First-principles data

orthorhombic CuMgAsO4 [Cmcm, No. 63]
functional: DFT (r2SCAN)
enthalpy of formation: -1.7 eV atom⁻¹

monoclinic Y4Bi2S9 [C2/m, No. 12], V(S)⁰, S-rich
functional: HSE06+D3
defect formation enthalpy ΔHf: 3.2 eV

Pr3Nd2Pt2Bi [I-42m]
functional: DFT (r2SCAN)
ρ_calc: 9.33 g cm⁻³
energy relative to competing phases: 25 meV atom⁻¹
total density of states (TDOS) at EF: 0.84 per eV per atom

Ag5In5Sn2(SO4)12 [P2/m], (001) surface
functional: DFT (r2SCAN)
surface energy γ: 0.3 J/m2